Simulation summary

We ran r2SCAN + T-matrix and Boltzmann transport on interstitial C in zinc-blende BP (F-43m) (charge +1, 1 unpaired electron, no free-carrier scattering) (remark: this method missed its lab check on dopants that give free carriers; leaves out scattering by the defect's spin or reorientation) and found that its defect concentration at which κ_latt(300 K) is 10% below its defect-free value is 3.6e+18 per cm³ and its defect concentration at which κ_latt(300 K) is 50% below its defect-free value is 5.9e+19 per cm³.

We ran PBEsol (partly with r2SCAN force constants) + T-matrix and Boltzmann transport on a Gd dopant on an Al site (Gd_Al) in alpha-Al2O3 (neutral charge state, isotropic average) (remark: the same calculation in r2SCAN missed its lab check; may not be converged in the phonon mesh) and found that its defect concentration at which κ_latt(300 K) is 10% below its defect-free value is 1.3e+19 per cm³ and its defect concentration at which κ_latt(300 K) is 50% below its defect-free value is 2.3e+20 per cm³.

We ran PBEsol (partly with r2SCAN force constants) + T-matrix and Boltzmann transport on a Fe dopant on an In site (Fe_In) in zinc-blende InP (F-43m) (neutral defect with 5 unpaired electrons) (remark: the same calculation in r2SCAN missed its lab check; leaves out scattering by the defect's spin or reorientation) and found that its defect concentration at which κ_latt(300 K) is 10% below its defect-free value is 9.4e+18 per cm³ and its defect concentration at which κ_latt(300 K) is 50% below its defect-free value is 1.4e+20 per cm³.

When B on As's site in zinc-blende InAs (F-43m) (charge -2, no free-carrier scattering) is calculated with r2SCAN + T-matrix and Boltzmann transport (remark: this method missed its lab check on dopants that give free carriers; the defect's scattering is probably a little low; the host's gap nearly or wholly closes in this functional), the defect concentration at which κ_latt(300 K) is 10% below its defect-free value is 2.6e+19 per cm³ and the defect concentration at which κ_latt(300 K) is 50% below its defect-free value is 4.5e+20 per cm³.

We ran HSE06 (partly with r2SCAN force constants) + T-matrix and Boltzmann transport on Ni at an interstitial site (Ni_i) in BN (F-43m) (charge state +2, 2 unpaired electrons, free-carrier scattering neglected) (remark: the same calculation in r2SCAN missed its lab check on dopants that give free carriers; the defect's scattering is probably a little low; leaves out scattering by the defect's spin or reorientation) and found that its defect concentration at which κ_latt(300 K) is 10% below its defect-free value is 1.8e+18 per cm³ and its defect concentration at which κ_latt(300 K) is 50% below its defect-free value is 3e+19 per cm³.

When interstitial H in zinc-blende AlP (F-43m) (charge +1, no free-carrier scattering) is calculated with r2SCAN + T-matrix and Boltzmann transport (remark: this method missed its lab check on dopants that give free carriers; the defect's scattering is probably a little low; rough, as an atom is too loosely held to be harmonic), the defect concentration at which κ_latt(300 K) is 10% below its defect-free value is 1.8e+18 per cm³ and the defect concentration at which κ_latt(300 K) is 50% below its defect-free value is 4.9e+19 per cm³.

We ran r2SCAN + T-matrix and Boltzmann transport on a La dopant on a Ga site (La_Ga) in zinc-blende GaAs (F-43m) (charge state 0, optimized geometry with off-center La) (remark: this method missed its lab check; rough, as an atom is too loosely held to be harmonic) and found that its defect concentration at which κ_latt(300 K) is 10% below its defect-free value is 2.8e+18 per cm³ and its defect concentration at which κ_latt(300 K) is 50% below its defect-free value is 5.2e+19 per cm³.

We ran r2SCAN + T-matrix and Boltzmann transport on Hg on Ga's site in wurtzite GaN (P63mc) (charge -1, no free-carrier scattering, averaged over directions) (remark: this method missed its lab check on dopants that give free carriers; the defect's scattering is probably a little low) and found that its defect concentration at which κ_latt(300 K) is 10% below its defect-free value is 2e+18 per cm³ and its defect concentration at which κ_latt(300 K) is 50% below its defect-free value is 5.2e+19 per cm³.

When F on O's site in wurtzite ZnO (P63mc) (charge +1, no free-carrier scattering, averaged over directions) is calculated with HSE06 (partly with r2SCAN force constants) + T-matrix and Boltzmann transport (remark: the same calculation in r2SCAN missed its lab check on dopants that give free carriers; the defect's scattering is probably a little low), the defect concentration at which κ_latt(300 K) is 10% below its defect-free value is 4.8e+19 per cm³ and the defect concentration at which κ_latt(300 K) is 50% below its defect-free value is 8.5e+20 per cm³.

When a H dopant on an O site (H_O) in rock-salt MgO (+1 charge state, excluding phonon scattering by free carriers) is calculated with HSE06 (partly with r2SCAN force constants) + T-matrix and Boltzmann transport (remark: the same calculation in r2SCAN missed its lab check on dopants that give free carriers; the defect's scattering is probably a little low), the defect concentration at which κ_latt(300 K) is 10% below its defect-free value is 1e+20 per cm³.

We ran r2SCAN + T-matrix and Boltzmann transport on a H dopant on a P site (H_P) in zinc-blende GaP (+2 charge state, H displaced from the lattice site on relaxation, without phonon–carrier scattering) (remark: this method missed its lab check on dopants that give free carriers; the defect's scattering is probably a little low; rough, as an atom is too loosely held to be harmonic) and found that its defect concentration at which κ_latt(300 K) is 10% below its defect-free value is 5.2e+17 per cm³ and its defect concentration at which κ_latt(300 K) is 50% below its defect-free value is 1.1e+19 per cm³.

When a Fe dopant on a Si site (Fe_Si) in zinc-blende SiC (neutral charge state) is calculated with r2SCAN + T-matrix and Boltzmann transport (remark: this method missed its lab check; may not be converged in the phonon mesh), the defect concentration at which κ_latt(300 K) is 10% below its defect-free value is 7.2e+18 per cm³ and the defect concentration at which κ_latt(300 K) is 50% below its defect-free value is 1.7e+20 per cm³.

When Ni at an interstitial site (Ni_i) in diamond cubic Si (Fd-3m) (neutral charge state) is calculated with PBEsol (partly with r2SCAN force constants) + T-matrix and Boltzmann transport (remark: the same calculation in r2SCAN missed its lab check; rough, as an atom is too loosely held to be harmonic), the defect concentration at which κ_latt(300 K) is 10% below its defect-free value is 4.2e+18 per cm³ and the defect concentration at which κ_latt(300 K) is 50% below its defect-free value is 8.9e+19 per cm³.

When a H dopant on an O site (H_O) in bixbyite In2O3 (Ia-3) (+1 charge state, excluding phonon scattering by free carriers) is calculated with HSE06 (partly with r2SCAN force constants) + T-matrix and Boltzmann transport (remark: the same calculation in r2SCAN missed its lab check on dopants that give free carriers; the defect's scattering is probably a little low; rough, as an atom is too loosely held to be harmonic), the defect concentration at which κ_latt(300 K) is 10% below its defect-free value is 3.2e+19 per cm³ and the defect concentration at which κ_latt(300 K) is 50% below its defect-free value is 6.2e+20 per cm³.

When Er on Ga's site in ZnInGaO4 (R3m) (ordered model, neutral, averaged over directions) is calculated with PBEsol (partly with r2SCAN force constants) + T-matrix and Boltzmann transport (remark: the same calculation in r2SCAN missed its lab check; the real, disordered material conducts heat much less well), the defect concentration at which κ_latt(300 K) is 10% below its defect-free value is 4.2e+19 per cm³.

When O at an interstitial site (O_i) in cubic BAs (F-43m) (neutral charge state) is calculated with PBEsol (partly with r2SCAN force constants) + T-matrix and Boltzmann transport (remark: the same calculation in r2SCAN missed its lab check; from a small supercell, whose images affect the defect strongly; rough, as an atom is too loosely held to be harmonic), the defect concentration at which κ_latt(300 K) is 10% below its defect-free value is 1.1e+18 per cm³ and the defect concentration at which κ_latt(300 K) is 50% below its defect-free value is 1.2e+19 per cm³.